Simulation summary

[r2SCAN+rVV10] K3 Po2 Se2 Ta1 (space group Fmm2), tungsten at the tantalum position (W(Ta)), 1-in-4 replacement (remark: doubtful: it includes the strain energy of another functional's geometry): substitution energy = 2.31 eV
[PET-OMat-S (machine-learned potential)] Al2 Mo1 Rh3 (space group P4/mmm), iron at the rhodium position (Fe(Rh)) (13-fold site), 1-in-12 replacement: substitution energy = 0.87 eV
[r²SCAN] Ag1 Si1 Sr1 (space group P6₃/mmc), calcium at the strontium position (Ca(Sr)), 1-in-8 replacement: substitution energy = 0.14 eV
[HSE] LaYAl2 (space group Fm-3m), Zn substituting for Al, 1 in 16: substitution energy = 0.09 eV
[HSE] Pt1 Te2 (space group P3̄m1), germanium at the tellurium position (Ge(Te)), 1-in-18 replacement: substitution energy = 0.28 eV
[r²SCAN] Zr3NbCu2 (space group P4/mmm), Ta substituting for Nb, 1 in 4: substitution energy = 0.02 eV
[GGA-PBEsol] Al1 In7 P2 Sb6 (space group Pm), magnesium at the indium position (Mg(In)) (site 3 of 7), 1-in-14 replacement: substitution energy = -0.18 eV
[GGA-PBEsol] Ga3 In3 P1 Sb5 (space group Cm), lead at the indium position (Pb(In)) (next to 1 P and 3 Sb), 1-in-9 replacement (remark: doubtful): substitution energy = 0.88 eV
[MACE-MPA-0 (machine-learned potential)] Nb3Te (space group Pm-3n), Cl substituting for Te, 1 in 16: substitution energy = 2.23 eV
[r2SCAN+rVV10] ilmenite ZnSnO₃, selenium at the tin position (Se(Sn)), 1-in-8 replacement: substitution energy = 4.70 eV
[SOGGA] Mg2TiO4 (space group P4122), Mn substituting for Ti, 1 in 4: substitution energy = 4.09 eV
[GGA-PBEsol] MgNi4Ga3 (space group R-3m), In substituting for Ga (8-fold site), 1 in 12: substitution energy = 0.90 eV
[OFR2] Al2 Rh1 Zr1 (space group P4/mmm), gallium at the aluminum position (Ga(Al)), 1-in-16 replacement (remark: doubtful: it includes the strain energy of another functional's geometry): substitution energy = 0.32 eV
[r2SCAN+SOC] B20 NiSi (space group P2₁3), tin at the silicon position (Sn(Si)), 1-in-16 replacement: substitution energy = 1.65 eV
[GGA-PBEsol] Ag1 Cu8 Se6 (space group R3̄), iodine at the selenium position (I(Se)), 1-in-12 replacement (remark: doubtful: the cells may differ in a second way, such as a distortion that only some of them made, so their differences needn't come from the stated change): substitution energy = -0.13 eV
[r²SCAN] In2 P1 Sb1 (space group P1̄), germanium at the phosphorus position (Ge(P)) (6-fold site), 1-in-9 replacement: substitution energy = 0.50 eV
[r²SCAN] 2H-NbSe₂ (space group P6₃/mmc), tellurium at the niobium position (Te(Nb)), 1-in-8 replacement (remark: doubtful: it includes the strain energy of another functional's geometry): substitution energy = 4.15 eV
[r2SCAN+D3(BJ)] 6R-TaSe₂, aluminum at the tantalum position (Al(Ta)) (site 1 of 2), 1-in-8 replacement: substitution energy = 0.58 eV
[vdW-DF-C09] Hf1 Mo1 Rh1 Zr1 (space group F4̄3m), silver at the rhodium position (Ag(Rh)), 1-in-8 replacement (remark: doubtful: it includes the strain energy of another functional's geometry): substitution energy = 1.60 eV
[HSE] Hf3 N8 Ta1 Zr4 (space group R3̄m), titanium at the zirconium position (Ti(Zr)) (site 1 of 2), 1-in-8 replacement: substitution energy = 0.47 eV
[SevenNet-0 (machine-learned potential)] Ba1 Se4 Sn2 Sr1 (space group P2/m), phosphorus at the selenium position (P(Se)) (next to 1 Ba, 3 Sn and 2 Sr), 1-in-16 replacement: substitution energy = 1.08 eV
[MACE-MPA-0 (machine-learned potential)] Mo3 N7 Ta1 W3 (space group Cm), chromium at the molybdenum position (Cr(Mo)) (site 1 of 3), 1-in-9 replacement: substitution energy = -0.14 eV
[GGA-PBEsol] In3Al2As2Sb3 (space group Cm), Zn substituting for Al (site 2 of 2), 1 in 6: substitution energy = 0.30 eV
[GGA-PBEsol] L10 AuCu (space group P4/mmm), lutetium at the gold position (Lu(Au)), 1-in-16 replacement: substitution energy = -1.03 eV